Calculated properties

Formula & Method & Remark & log10 of the forward rate coefficient in s⁻¹ at 200 °C & log10 of the forward rate coefficient in s⁻¹ at 300 °C & log10 of the forward rate coefficient in s⁻¹ at 400 °C & log10(k$_{rev}$/s⁻¹) at 300 °C, per site at unit coverages \\
\hline
AlCl$_2$* dissociation to AlCl* + Cl* at the (0001) surface of ruthenium & harmonic transition-state theory on optB88-vdW//rev-vdW-DF2 & the same calculation in rev-vdW-DF2 missed its lab check on barriers & 11.7 & 11.8 & 11.9 & 8.7 \\